Crystal	Space group	System	Method	Remark	Phonon frequency at the scattering resonance [THz]
β-silicon nitride	-	O interstitial defect (O$_{\mathrm{i}}$), charge -2	HSE06 (partly with r2SCAN force constants) + T-matrix	not checked against measurements; the defect's scattering is probably a little low; a weak resonance can come from the cell's size; this method makes the pure crystal's conductivity far too high	5.4
silicon	-	Cu at a substitutional site (Cu$_{\mathrm{Si}}$), charge -1	r2SCAN + T-matrix	not checked against measurements; rough, as its electronic state depends on the k-points; sensitive to a small gap between the defect's levels	2.4
diamond (carbon)	-	Hf at a substitutional site (Hf$_{\mathrm{C}}$), neutral	r2SCAN + T-matrix	not checked against measurements	3.4
4H-SiC	P63mc	Nb on Si's site, 4H polytype, quasi-cubic (k) Si site, charge +1	HSE06 (partly with r2SCAN force constants) + T-matrix	not checked against measurements; the defect's scattering is probably a little low; a weak resonance can come from the cell's size; from a small supercell, whose images affect the defect strongly	4.6